DFT results

Q: What does HISS give for orthorhombic CuGaV₄ [Cmmm]?
A: The volume is 13 Å^3/atom.

Task: estimate the PBEsol result for rhombohedral Fe₃Zn [R3̄m].
Answer: volume 11 Å^3/atom

Task: estimate the PET-MAD-S 1.6 (machine-learned potential) result for trigonal GeSc₃Zn₂ [P3̄m1].
Answer: volume 19 Å^3/atom

Task: estimate the r2SCAN+rVV10 result for trigonal HfNbS₂Te₂ [P3m1].
Answer: volume 25 Å^3/atom

Q: What does HSE06 give for tetragonal CoIrNbSi₂ [I4̄m2]?
A: The volume is 14 Å^3/atom.

Q: What does r2SCAN give for monoclinic Al₃As₄Ga₃Sb₂ [Cm]?
A: The volume is 25 Å^3/atom.

Task: estimate the r2SCAN result for rhombohedral BiIn₄PSb₂ [R3m].
Answer: volume 34 Å^3/atom

Q: What does PBEsol give for orthorhombic AgNa₂RbSSe [Imm2]?
A: The volume is 25 Å^3/atom.